First-principles data

With r2SCAN meta-GGA, we obtain for the Hf5NbIn2 (100) surface (I4/mmm, No. 139) (10.8 Å thick film) a mean distance to the nearest neighbour of 3.012 Å, a distance between the film's outermost nuclei of 9.022 Å and a shortest distance between two atoms of 2.907 Å.
With r2SCAN meta-GGA, we obtain for the (110) surface of Ta4WRu (P4/mmm) (6.8 Å film) a mean distance to the nearest neighbour of 2.697 Å, a distance between the film's outermost nuclei of 4.499 Å and a shortest distance between two atoms of 2.586 Å.
With GGA-PBEsol, we obtain for the CrRu5 (010) surface (Cm, No. 8) (8.0 Å thick film) a mean distance to the nearest neighbour of 2.489 Å, a distance between the film's outermost nuclei of 6.557 Å and a shortest distance between two atoms of 2.318 Å.
Calculations on a slab model of the (11-20) surface of titanium(II) selenide (thickness ~8 Å, S replacing the outermost Se atoms) with GGA-PBEsol yield a mean distance to the nearest neighbour of 2.472 Å, a height between the outermost atoms of 6.693 Å and a distance from a replaced site to the nearest atom of the rest of the film of 2.463 Å.
With r2SCAN meta-GGA, we obtain for the AuZn5 (10-10) surface (P-62m, No. 189) (4.1 Å thick film) a mean distance to the nearest neighbour of 2.559 Å, a distance between the film's outermost nuclei of 2.644 Å and a shortest distance between two atoms of 2.556 Å.
Calculations on the (001) surface of Ti2Sn (Cmcm) (4.4 Å film) with r2SCAN meta-GGA yield a mean distance to the nearest neighbour of 2.627 Å, a distance between the film's outermost nuclei of 2.690 Å and a shortest distance between two atoms of 2.315 Å.
Calculations on the (110) surface of Y3CoTe (P21/m) (10.4 Å film) with r2SCAN meta-GGA yield a mean distance to the nearest neighbour of 2.753 Å, a distance between the film's outermost nuclei of 9.856 Å and a shortest distance between two atoms of 2.280 Å.
With GGA-PBEsol, we obtain for the Hg2Zn3Te5 (100) surface (I-4m2, No. 119) (6.6 Å thick film) a mean distance to the nearest neighbour of 2.654 Å, a distance between the film's outermost nuclei of 4.993 Å and a shortest distance between two atoms of 2.589 Å.
With r2SCAN meta-GGA, we obtain for the (100) surface of NiTe (I4/m) (13.6 Å film) a mean distance to the nearest neighbour of 2.506 Å, a distance between the film's outermost nuclei of 12.11 Å and a shortest distance between two atoms of 2.417 Å.
Calculations on the MgScZr (100) surface (P4/nmm, No. 129) (8.0 Å thick film) with r2SCAN meta-GGA yield a mean distance to the nearest neighbour of 3.072 Å, a distance between the film's outermost nuclei of 6.546 Å and a shortest distance between two atoms of 2.922 Å.
With r2SCAN meta-GGA, we obtain for the (010) surface of Sn6AsTe3S2 (C2/m) (12.7 Å film) a mean distance to the nearest neighbour of 2.778 Å, a distance between the film's outermost nuclei of 11.39 Å and a shortest distance between two atoms of 2.653 Å.
With GGA-PBEsol, we obtain for a slab model of the (101) surface of Nb4CrSi3 (thickness ~9 Å, Ta replacing the outermost Nb atoms) a mean distance to the nearest neighbour of 2.486 Å, a height between the outermost atoms of 7.302 Å and a distance from a replaced site to the nearest atom of the rest of the film of 2.557 Å.
With GGA-PBEsol, we obtain for a slab model of the (001) surface of Ba4PtP (~10 Å thick, indexed on the ordered crystal's axes, outermost Pt replaced by Rh) a mean distance to the nearest neighbour of 2.967 Å, a height between the outermost atoms of 6.667 Å and a distance from a replaced site to the nearest atom of the rest of the film of 2.794 Å.
Calculations on the full-Heusler HfNi2Sn (110) surface (Fm-3m, No. 225) (4.4 Å thick film) with r2SCAN meta-GGA yield a mean distance to the nearest neighbour of 2.556 Å, a distance between the film's outermost nuclei of 2.561 Å and a shortest distance between two atoms of 2.525 Å.
With HSE06 hybrid DFT, we obtain for the KYO2 (11-20) surface (P63/mmc, No. 194) (8.6 Å thick film) a mean distance to the nearest neighbour of 2.295 Å, a distance between the film's outermost nuclei of 8.256 Å and a shortest distance between two atoms of 2.126 Å.
Calculations on the Zn4SSe3 (11-20) surface (P3m1, No. 156) (9.8 Å thick film) with HSE06 hybrid DFT yield a mean distance to the nearest neighbour of 2.378 Å, a distance between the film's outermost nuclei of 8.356 Å and a shortest distance between two atoms of 2.249 Å.
With GGA-PBEsol, we obtain for the Mn8Co (101) surface (I4/mmm, No. 139) (12.5 Å thick film) (remark: doubtful) a mean distance to the nearest neighbour of 2.368 Å, a distance between the film's outermost nuclei of 11.46 Å and a shortest distance between two atoms of 2.326 Å.
Calculations on the (10-11) surface of RhPt2Ga2 (P-3m1) (8.8 Å film) with r2SCAN meta-GGA yield a mean distance to the nearest neighbour of 2.468 Å, a distance between the film's outermost nuclei of 7.078 Å and a shortest distance between two atoms of 2.426 Å.
With HSE06 hybrid DFT, we obtain for the (001) surface of Li2O (P42/mnm) (9.2 Å film) a mean distance to the nearest neighbour of 1.824 Å, a distance between the film's outermost nuclei of 7.477 Å and a shortest distance between two atoms of 1.741 Å.
Calculations on the La5Ga2 (001) surface (C2/c, No. 15) (8.7 Å thick film) with r2SCAN meta-GGA yield a mean distance to the nearest neighbour of 3.072 Å, a distance between the film's outermost nuclei of 7.145 Å and a shortest distance between two atoms of 2.951 Å.
With GGA-PBEsol, we obtain for a slab model of the (101) surface of GdCo2B2 (thickness ~10 Å, Fe replacing the outermost Co atoms) a mean distance to the nearest neighbour of 2.120 Å, a height between the outermost atoms of 8.659 Å and a distance from a replaced site to the nearest atom of the rest of the film of 1.898 Å.
With r2SCAN meta-GGA, we obtain for the (110) surface of LiNbIrAl (F-43m) (8.6 Å film) a mean distance to the nearest neighbour of 2.567 Å, a distance between the film's outermost nuclei of 8.937 Å and a shortest distance between two atoms of 2.479 Å.
Calculations on the (110) surface of Ir5InGa4 (P4/mmm) (4.2 Å film) with r2SCAN meta-GGA yield a mean distance to the nearest neighbour of 2.557 Å, a distance between the film's outermost nuclei of 2.688 Å and a shortest distance between two atoms of 2.462 Å.
Calculations on the Mn2AsSb (11-20) surface (P-6m2, No. 187) (7.5 Å thick film) with r2SCAN meta-GGA yield a mean distance to the nearest neighbour of 2.576 Å, a distance between the film's outermost nuclei of 6.486 Å and a shortest distance between two atoms of 2.516 Å.